Computed values

We ran LDA on Ga3PSb2 (space group P3m1) and found that its mean density of states in a window of roughly ±0.2 eV centred on E$_F$ is 0.047 states/eV per atom.
When ordered Sn$_{0.5}$Ge$_{0.5}$Se$_2$ (space group P$\bar{4}$2c, no. 112) is calculated with GGA-PBEsol (remark: without LO-TO splitting), the ω$_{max}$(Γ) is 301 cm^-1.
When Ba$_2$CaAl (space group P4/mmm, no. 123) is calculated with GGA-PBEsol, the softest optical mode frequency at q = 0 (negative if unstable) is 66.99 cm^-1, the phonon contribution to the basal-plane electrical resistivity at room temperature is 51.03 μΩ-cm, the phonon-induced electrical resistivity in the c direction at room temperature is 115.6 μΩ-cm, the λ is 0.376 and the mean free path of electrons at room temperature is 4.903 nm.
When magnesium orthogermanate (space group Imma, no. 74) (+2% [001] uniaxial strain) is calculated with HSE, the maximum distance from Mg to its first-shell neighbors is 2.164 Å and the average transverse strain is -0.492 %.